{"compound": "the reaction cyclo[C(CHC)CHCHCHCHCH]* + O* → cyclo[C(CC)CHCHCHCHCH]* + OH* on Mo(111)", "method": "harmonic transition-state theory on r²SCAN+rVV10//rev-vdW-DF2", "remark": "the same calculation in rev-vdW-DF2 missed its lab check on barriers", "log10 k_fwd (s⁻¹ per site, unit coverages) at 200 °C": -0.4, "log10 k_fwd (s⁻¹ per site, unit coverages) at 300 °C": 2.1, "log10 k_fwd (s⁻¹ per site, unit coverages) at 400 °C": 3.8, "log10 of the reverse rate coefficient in s⁻¹ per surface site at 300 °C, for unit coverages of the reacting species": 5.0}
{"compound": "intermediate in the aqueous oxidation of the Si-Si bond of Si(GeH3)(SiH3)(OH)-SiH3 (a cluster model of SiGe) by H2O2", "system": "3 further explicit waters, etchant at 1 mol/L, multistep oxidation; at this point: adduct", "method": "ωB97M-V/SMD//B3LYP-D4", "Wiberg bond order (WBO) of the silicon–silicon bond to the leaving group": 0.92, "IAO atomic charge at the Si centre [e]": 0.73, "intrinsic atomic orbital (IAO) charge of the departing silicon [e]": 0.33}
{"compound": "elementary step CHCHCHCHCCHC* + O* → CCHCHCHCCHC* + OH* on Rh(111)", "method": "RPBE//rev-vdW-DF2", "remark": "not checked against measurements", "reaction energy relative to isolated adsorbed species, without coadsorbate interactions [eV]": 0.17}
{"compound": "atomic H coadsorbed with 3.9 preadsorbed CO per nm² on Ru(0001)", "system": "1.02 nm² cell", "method": "rev-vdW-DF2", "remark": "this method missed its lab check on clean surfaces", "E_f [reference species: H2(g)] [eV]": -0.57, "change in adsorption energy relative to the clean surface (positive = weaker binding) [eV]": 0.05}
{"compound": "diamond cubic silicon", "system": "tin–vacancy pair, net spin 1 μB at charge +1 and 2 μB at charge 0", "method": "r²SCAN", "remark": "it has rearranged away from the named sites; the spin is unsure; depends on the cell's size", "configuration coordinate displacement ΔQ for the +1/0 transition [amu^½ Å]": 0.42, "ΔR_max between charge states +1 and 0 [Å]": 0.02}
{"compound": "initially bare Al(110), after adsorbing 1.1 F per nm²", "system": "reaction F(g) → F(surface), 0.90 nm² cell", "method": "rev-vdW-DF2//r²SCAN+rVV10", "remark": "r2SCAN+rVV10 missed its lab check", "mean differential reaction energy over the range from zero to this coverage [eV]": -5.52}
{"compound": "wurtzite GaN with Be on 4.17% of the cation sites and Sn on 4.17% of the cation sites", "system": "stress-free, one quasi-random Ga44Be2Sn2N48 cell", "method": "PBEsol", "remark": "not checked against measurements", "low-frequency dielectric constant for E ⊥ c, clamped cell": 10.37, "εzz (static, z ∥ c) at constant strain": 11.49}
{"compound": "isolated Na⁰–Cr⁰ atom pair", "system": "lowest electronic state found, head-on collision, by centre-of-mass energy", "method": "scalar-relativistic Hartree-Fock", "remark": "not checked against measurements", "minimum approach distance at an energy of 1 eV [Å]": 2.223, "minimum approach distance at an energy of 3 eV [Å]": 1.835, "minimum approach distance at an energy of 10 eV [Å]": 1.450, "minimum approach distance at an energy of 30 eV [Å]": 1.166, "minimum approach distance at an energy of 100 eV [Å]": 0.877, "minimum approach distance at an energy of 300 eV [Å]": 0.610}
{"compound": "polar orthorhombic (Pca21) HfO2 with Y on 6.25% of the cation sites and compensating vacancies on 1.56% of the O sites", "system": "(111) film at +1% biaxial strain, one quasi-random Hf30Y2O63 cell, single domain, axis 1 the long one and 3 along the polarization as counted from fluorite", "method": "LDA", "remark": "not checked against measurements", "C44 [GPa]": 87, "C55 [GPa]": 81, "C66 [GPa]": 120}
{"compound": "amorphous Si3N4 with 4.3 NH2 and 4.3 NH sites per square nanometer on which Mo(cht)(CO)3 has released CO to leave adsorbed Mo(cht)(CO)2", "system": "reaction Mo(cht)(CO)2* + H2 → MoH(CO)2(cht·H)*, 1.16 nm² cell", "method": "HSE06-D3(BJ)//r²SCAN+rVV10", "remark": "not checked against measurements; a lower path may exist; its edge-sharing tetrahedra may be unusually reactive; one patch of a glass that a learned potential made; the slab has a lower form", "surface reaction barrier starting from the adsorbed state [eV]": 1.16, "ETS relative to the separated reactants [eV]": 1.07}
{"compound": "a-Ta2O5 with a surface OH coverage of 4.7 per nm²", "system": "reaction [C4H9S]* + Ru(EtCp)2 → EtCp* + [C4H9S]Ru(EtCp) (Ru(EtCp)2 = bis(ethylcyclopentadienyl)ruthenium) at a full inhibitor layer of butanethiol (bound by BuSH + OH* → C4H9S* + H2O; 3.1 per nm²), less one molecule per cell,, 1.27 nm² cell, gas at 10 Pa", "method": "transition-state theory on HSE06-D3(BJ)//r²SCAN+rVV10", "remark": "not checked against measurements; from a constrained structure, not a true saddle; one patch of a glass that a learned potential made; the products lie above the transition state; the slab has a lower form; with estimated vibrations", "log10(net TOF / s⁻¹) at 150 °C, without competing reactions": -18.1, "log10(net TOF / s⁻¹) at 250 °C, without competing reactions": -12.6, "log10(net TOF / s⁻¹) at 350 °C, without competing reactions": -10.7}
{"compound": "SiO2 on relaxed Si0.25Ge0.75(001)", "system": "Si atom (bonded to 4 O at 1.61 to 1.64 Å; 1.4 Å into the amorphous SiO2 from the interface) in a stack", "method": "HSE06 ΔSCF", "remark": "atoms' shifts narrowly missed their lab check; one small model of the interface; the alloy is an ordered stand-in; the frozen core made Si's shifts 12% too large in test molecules; includes this model's interface dipole", "silicon 2p binding energy minus its average over the interior of the Si0.25Ge0.75 [eV]": 3.43}
{"compound": "Al-doped rutile TiO2 with 2 Al replacing Ti and 1 O vacancy per 8 formula units", "system": "lowest arrangement found, (100) film clamped to the lattice of RuO2, space group Cm, the ideal rutile cell's axes, single domain at 0 K and fixed strain", "method": "LDA", "remark": "the same calculation in r2SCAN+rVV10 missed its lab check; functionals give different space groups; the cell is polar, so this may be a frozen ferroelectric's response; r2SCAN+rVV10 missed a lab check of how strain shifts anatase's soft mode; undoped rutile TiO2 comes out much too soft", "polarisation response to a 1 MV/cm field normal to the film, in the more polarisable sense [μC/cm2]": 2.89, "dielectric energy storage density under 1 MV/cm perpendicular to the film for the softer field sign [J/cm³]": 1.45}
{"compound": "amorphous In-Ga-Zn oxide (In:Ga:Zn = 1:2:1)", "system": "Zn atom (bonded to 5 O; to 4 O without the defect; 3.90 Å from the defect) at an O vacancy holding one H (charge -1; as H on metal; the missing O was bonded to 1 In, 2 Ga and 1 Zn; nearest metals Zn at 1.8 Å, In at 2.2 Å, Ga at 2.4 Å, Ga at 3.1 Å and Zn at 3.4 Å)", "method": "HSE06 on r²SCAN geometries", "remark": "such values missed their lab check; a learned potential made the glass; it may ionize in a larger cell; metals trap two of the electrons, and in HSE06 such forms are almost never as stable as charge +1", "QCC C_Q for Zn-67 [MHz]": 21.7}
{"compound": "sphalerite-structure AlN:Er (50 at.% of cations)", "system": "stress-free, one quasi-random Al24Er24N48 cell", "method": "r²SCAN", "remark": "not checked against measurements", "relative energy with respect to the wurtzite phase [meV per formula unit]": 152.5}
{"compound": "the aqueous cleavage of the Ge-N bond of Ge(OH)3-NHGe(OH)3 (a cluster model of the oxidised surface of a nitride of Ge) by HF with H3O⁺", "system": "3 further explicit waters, etchant at 1 mol/L, its parts already together, associative path", "method": "ωB97M-V/SMD//B3LYP-D4", "remark": "this method missed its lab check; the change with temperature is unreliable", "ΔG‡ at 80 °C (maximum rise in G from the reactants or any prior minimum) [kJ/mol]": 33.2, "log10 of the reaction rate per bond in 1/s from the Eyring equation at 80 °C with the preassociated etchant complex at 1 M": 8.0}
{"compound": "the reaction Rh(acac)* → Rh* + acac* on Al/Rh-terminated RhAl(110)", "system": "acac: acetylacetonate", "method": "rev-vdW-DF2", "remark": "this method missed its lab check; an earlier saddle may be higher", "reaction barrier measured from the adsorbed reactant [eV]": 1.08}
{"compound": "near-interface Ge dangling bond backed by three Ge, Al2O3 on Ge(001)", "system": "0.7 Å into the Ge from interface 1, the upper (001) face of Ge against Al2O3, total charge +1, reaction: Ge-H → bare Ge + H in a nearby bond", "method": "HSE06", "remark": "one path at one site in one model; the bonds that change differ from those named; an end point may not be fully relaxed; the path dips below its start; not checked against measurements", "reaction energy ΔEr (EFS − EIS) [eV]": 0.23}
{"compound": "bare, unpassivated amorphous InGaZnO4", "system": "surface Zn atom (bonded to 4 O; 1.4 Å below the adsorbate-free surface's top heavy atom) beside reacted SiH2I2 (split into H2ISi (on O) and I (on Zn)), coverage 0.86 per nm²", "method": "PBEsol ΔSCF on r²SCAN+rVV10 geometries", "remark": "its lab check passed, but had no case like this; one small patch, and a learned potential made the glass; other products may be lower", "Zn 2p3/2 core-level shift with respect to the substrate line [eV]": 0.19}
{"compound": "Hf0.5Zr0.5O2, polar orthorhombic Pca21 structure, O sublattice 1.56% vacant with no charge compensation", "system": "stress-free, one quasi-random Hf16Zr16O63 cell, uniform polarization reversal with oxygen crossing the cation planes, through Pbcm", "method": "r²SCAN", "remark": "not checked against measurements", "energy barrier for polarization reversal [meV per formula unit]": 153.1, "relative energy of the reversed state (initial state = 0, dopants not redistributed) [meV per formula unit]": -0.1, "half of the polarisation reversal 2P_s along the c-axis [μC/cm2]": 67.9}
{"compound": "amorphous In-Ga-Zn oxide (In:Ga:Zn = 1:1:2)", "system": "Zn atom (bonded to 4 O; 3.57 Å from the defect) at an O vacancy (charge 0; the missing O was bonded to 1 Ga and 2 Zn; nearest metals Ga at 1.5 Å, Zn at 1.6 Å, Zn at 2.0 Å, Zn at 3.5 Å and Zn at 3.6 Å)", "method": "LAK on r²SCAN geometries", "remark": "such values missed their lab check; a learned potential made the glass", "QCC C_Q for Zn-67 [MHz]": -15.6}
{"compound": "gas-phase ion-pair formation e⁻ + Ru(EtCp)Et(CO)2 → Ru(EtCp)Et(CO)⁻ (rearranged) + CO⁺ + e⁻", "method": "B2GP-PLYP-D3(BJ)//ωB97X-D3(BJ)", "remark": "not checked against measurements", "0 K thermochemical limit for the reaction [eV]": 15.03}
{"compound": "amorphous In-Zn mixed oxide with a molar In-to-Zn ratio of 1:3", "system": "Zn atom (bonded to 4 O; 3.08 Å from the defect) at an O vacancy (charge 0; the missing O was bonded to 1 In and 3 Zn; nearest metals Zn at 1.4 Å, Zn at 1.8 Å, In at 2.0 Å, Zn at 2.5 Å and Zn at 3.1 Å)", "method": "r²SCAN", "remark": "not checked against measurements; a learned potential made the glass; the structure isn't a minimum in HSE06; with the core hole its sign may differ", "initial-state Zn 1s core-level binding energy shift relative to the Zn average in the defect-free film [eV]": 0.18, "ΔEB(Zn 1s, initial state) with respect to the same site in the defect-free cell [eV]": 0.01}
{"compound": "AlMe2Cl adsorbed on α-quartz SiO2(0001) with 9.7 F per nm²", "system": "coverage 0.70 per nm², intact", "method": "RPBE-D3//r²SCAN+rVV10", "remark": "not checked against measurements; counts from the monomer, though the vapour can be largely dimers; at best metastable, as a reacted form is lower in r2SCAN+rVV10", "energy of adsorption, negative when adsorption is favorable [eV]": -0.36}